DFT results

InPd in Pm$\bar{3}$m was studied in PBE, where its density of states N(E) averaged over approximately E$_F$ ± 0.2 eV equals 0.385 states/eV per atom, its average electron speed at the Fermi level equals 9.255 10⁵ m/s, its directionally averaged bare plasma frequency equals 7.519 eV and its direction-averaged ρλ equals 8.974 10⁻¹⁶ Ω m².
CsCl-type CdSr (+3.38% [001]/[110] shear strain) was studied in RPBE, where its density of states N(E) averaged over approximately E$_F$ ± 0.2 eV equals 0.671 states/eV per atom, its average electron speed at the Fermi level equals 5.995 10⁵ m/s, its strain energy E$_s$ equals 2.330 meV per atom and its shear stress equals 0.703 GPa.